Computed values

| compound | symmetry | case | method | volume [Å³ per atom] |
|---|---|---|---|---|
| tetragonal Hf4Ba5O13 | I4/mmm | -1% [001] uniaxial strain | r2SCAN meta-GGA | 15 |